DFT results

[HSE06] hexagonal Rh3Cu [P-6m2, no. 187], Rh_Cu^0 center, Cu-rich case, periodic cell with 36 atoms (remark: doubtful: it includes the strain energy of another functional's geometry): formation enthalpy = -0.1 eV
[PBEsol] tetragonal Co4Pt3Pd2Ni [P4/mmm, no. 123]: E_f = 0.0 eV atom⁻¹
[r²SCAN] trigonal HfZrSbAs [P-3m1, no. 164], Si_As center (next to 6 Zr), 1 out of 8: unit cell dimension a = 3.914 angstrom, c lattice constant = 13.27 angstrom, average bond length at the dopant site (6 nearest neighbors) = 2.639 angstrom, relative change in volume per atom = -0.096 %
[r²SCAN] TiNiAl2 [P3m1], Zn substituting for Ni, 1 in 9: unit cell dimension a = 2.800 angstrom, c lattice constant = 8.562 angstrom, average bond length at the dopant site (12 nearest neighbors) = 2.686 angstrom, relative change in volume per atom = 0.908 %
[r²SCAN] monoclinic Ba3SrSnS5 [Cm, no. 8]: V/N = 31 A^3/atom
[r²SCAN] V5Se4 [I4/m], (101) surface, 12.3 Å film (remark: doubtful: the cells may differ in a second way, such as a distortion that only some of them made, so their differences needn't come from the stated change): average distance from each atom to its closest neighbor = 2.463 angstrom, film thickness (nucleus to nucleus) = 11.53 angstrom
[BLYP] cubic ZrAgZn2 [Fm-3m, no. 225], Al_Zn center, 1 out of 16 (remark: doubtful: it includes the strain energy of another functional's geometry): substitution energy E_sub = -0.1 eV
[HSE06] orthorhombic Hf3ZrRu4 [Pmmm, no. 47], Zr_Ru^0 center (next to 4 Hf and 4 Zr), simulation box of 32 atoms: DOS near E_F (about ±0.4 eV) = 0.348 states/eV per atom
[AM05] B2 PdAl [Pm-3m], Mn substituting for Pd, 1 in 16 (remark: doubtful: it includes the strain energy of another functional's geometry): substitution energy E_sub = 1.4 eV
[r²SCAN] triclinic Cu3V2O8 [P-1, no. 2], Ge_V center, 1 out of 4: largest local magnetic moment (spin contribution) = 0.691 μB
[r²SCAN] Ba2Pt6SnGe [C2/m], neutral Ba vacancy, 30-atom cell: DOS near E_F (about ±0.4 eV) = 0.296 states/eV per atom
[r²SCAN+SOC] orthorhombic TaTe5 [Cmcm, no. 63]: DOS near E_F (about ±0.4 eV) = 0.432 states/eV per atom
[PBEsol] tetragonal BaCoGe [P4/nmm, no. 129], (101) surface, 14.8 Å thick film: work function Φ = 3.2 eV
[HSE06] hexagonal Al3PAs2 [P6_3mc, no. 186]: calculated band gap E_g = 2.3 eV
[BEEF-vdW] rhombohedral SrNiH6 [R-3m, no. 166], (11-20) surface, 9.3 Å thick film: ionisation energy = 6.0 eV
[PBEsol] CdZn3S3Se [P3m1], Ga substituting for Cd (next to 4 S), 1 in 8: substitution energy E_sub = 0.9 eV
[vdW-DF2] tetragonal Ag3Cu7 [P4/mmm, no. 123], (101) surface, 11.2 Å thick film: work function Φ = 4.7 eV
[WC] monoclinic GaAl2P3 [Cc, no. 9]: hole effective mass (harmonic mean over directions) = 0.299 mₑ
[HSE06] ScOBr, Lu substituting for Sc in a sheet, 1 in 8 (remark: doubtful): electron affinity = 3.2 eV
[PET-OMAD-S (machine-learned potential)] tetragonal Mg4Sc5Rh [P4/mmm, no. 123]: bulk modulus B = 55 GPa
[vdW-DF2] Ta2Ti [P63/mmc]: DOS near E_F (about ±0.4 eV) = 1.211 states/eV per atom
[PET-OMat-S (machine-learned potential)] orthorhombic Ba2Ru2AsP [Imma, no. 74]: max. Γ phonon freq. (computed cell) = 362.8 cm^-1, formation energy referenced to the P4/nmm phases of BaRuP and BaRuAs = 3.287 meV/atom
[r²SCAN] LiNbO3-type ZnSnO3, Mo_Sn center, 1 out of 8: unit cell dimension a = 5.273 angstrom, c lattice constant = 14.05 angstrom, average bond length at the dopant site (6 nearest neighbors) = 2.048 angstrom, relative change in volume per atom = -0.255 %
[r²SCAN+D3(BJ)-ATM] rhombohedral InGa2B2P5 [R3m, no. 160], (11-20) surface, 3.6 Å thick film: electron affinity = 3.9 eV